Computed values

Ti$_3$Ta$_5$C$_8$ (space group C222), neutral vacancy on the C sublattice (site 3 of 3), 32-atom cell by DFT (PBEsol) -> average DOS within approximately ±0.4 eV of the Fermi level 0.299 states/eV per atom
Ag$_3$Pt$_2$Sc$_3$ (space group P31m), neutral Ag on the Pt site, 24-atom cell by r2SCAN meta-GGA -> average DOS within approximately ±0.4 eV of the Fermi level 0.568 states/eV per atom
L10 IrNb, Be substitutional on Ir, 1 in 16 by DFT (PBEsol) -> average DOS within approximately ±0.4 eV of the Fermi level 0.780 states/eV per atom
InAu$_{12}$Mg$_3$ (space group P4/mmm), neutral vacancy on the Mg sublattice (site 2 of 2), 32-atom cell by DFT (PBEsol) -> average DOS within approximately ±0.4 eV of the Fermi level 0.321 states/eV per atom
Hf$_2$GeAs$_3$ (space group P-4m2), neutral vacancy on the Ge sublattice, 24-atom cell by r2SCAN meta-GGA -> average DOS within approximately ±0.4 eV of the Fermi level 0.297 states/eV per atom
Ga$_2$PdPtTi$_2$ (space group P-6m2), Ge substitutional on Ga (next to 3 Pd, 2 Pt and 6 Ti), 1 in 12 by DFT (PBEsol) -> average DOS within approximately ±0.4 eV of the Fermi level 0.681 states/eV per atom
V (space group Im-3m), Pt substitutional, 3.12% Pt by WC -> average DOS within approximately ±0.4 eV of the Fermi level 1.488 states/eV per atom
Co$_4$ZrMg (space group F-43m), neutral Zr on the Co site, 24-atom cell by DFT (PBEsol) -> average DOS within approximately ±0.4 eV of the Fermi level 1.131 states/eV per atom, DOS spin polarization near E$_F$ -35.98 %, total spin moment per cell 9.304 Bohr magnetons, maximum atom-resolved spin moment 0.924 Bohr magnetons
hexagonal NbB$_2$, As substitutional on Nb, 1 in 8 by DFT (PBEsol) -> average DOS within approximately ±0.4 eV of the Fermi level 0.320 states/eV per atom
MoWNb$_2$Se$_8$ (space group P3m1), Bi substitutional on Nb (site 1 of 2), 1 in 8 by rVV10 -> average DOS within approximately ±0.4 eV of the Fermi level 0.368 states/eV per atom
L12 Ni$_3$Si, Pd substitutional on Si, 1 in 8 by DFT-LDA -> average DOS within approximately ±0.4 eV of the Fermi level 0.962 states/eV per atom, total spin moment per cell 0.009 Bohr magnetons, maximum atom-resolved spin moment 0.000 Bohr magnetons
V$_4$NbZr (space group F-43m), Mn substitutional on vanadium, 1 in 16 by r2SCAN meta-GGA -> average DOS within approximately ±0.4 eV of the Fermi level 1.389 states/eV per atom